Simulation summary

Crystal & Space group & System & Method & Result \\
\hline
Zr3VRu4 & Im-3m & - & PBEsol & net magnetic moment μ 0.07 μ_B/atom \\
rhombohedral BaCaCuAl & R3m & same cell size and shape as BaCaCuGa & r2SCAN & mean nearest-neighbour distance 2.897 Å; average Al-site bond length (3 nearest neighbors) 2.532 Å \\
tetragonal Pd3Au & I4/mmm & under an applied pressure of 8 GPa & EAM (force field) & average volume per atom 14.7 Å³ per atom \\
tetragonal CuGa3P2Se2 & P-4m2 & - & LDA & harmonic average of the effective mass of holes over crystal directions 0.178 m₀; VRH shear modulus G 40.85 GPa; Young's modulus (Voigt–Reuss–Hill average) 105.7 GPa; elastic stiffness constant C11 149.3 GPa; elastic stiffness constant C12 39.95 GPa \\
Mg6HgO7 & I4/mmm & - & r2SCAN+rVV10 & calculated bandgap energy 0.00 eV \\
LaSc2Ni & P4/mmm & - & r2SCAN+rVV10 & formation energy from the elements -0.19 eV atom⁻¹ \\
rhombohedral Ti3Co2PtGe3 & R32 & - & PBEsol+DMFT & max. long-lived d moment (PM state) 0.333 μB; largest instantaneous d-shell moment m_inst 1.639 μB; quasiparticle mass enhancement 1.429 \\
cubic SrMgAgBi & F-43m & - & PET-OMAD-S (machine-learned potential) & formation energy from the elements -0.35 eV atom⁻¹ \\
triclinic KSnSe3 & P-1 & - & r2SCAN & volumetric mass density 4.069 g/cm3; mean nearest-neighbour distance 2.680 Å; unit cell dimension a 6.991 Å; b 7.056 Å; unit cell dimension c 8.110 Å; average nearest-neighbor distance for selenium atoms 2.500 Å \\
hexagonal LuCuCd & P63/mmc & - & r2SCAN & average volume per atom 19.9 Å³ per atom \\
tetragonal LaTi2SnC & P4/mmm & - & WC & net magnetic moment μ 0.21 μ_B/atom \\
tetragonal Pt2CuZn & I4/mmm & - & HSE06 & calculated bandgap energy 0.00 eV \\
MgSn3 & I4/mmm & - & r2SCAN & formation energy from the elements 0.10 eV atom⁻¹ \\
kesterite BeCu2SnS4 & - & - & r2SCAN & average volume per atom 18.4 Å³ per atom \\
beta-Sn & - & [100] axis strained uniaxially by +1.5% & r2SCAN & average DOS within approximately ±0.2 eV of the Fermi level 0.447 states/eV per atom; mean carrier speed at the Fermi energy 13.19 10⁵ m/s; strain energy per atom 0.989 meV per atom; uniaxial stress σ (positive in tension) 0.866 GPa \\
trigonal LiHfSe2 & P-3m1 & - & PBEsol & average volume per atom 19.1 Å³ per atom \\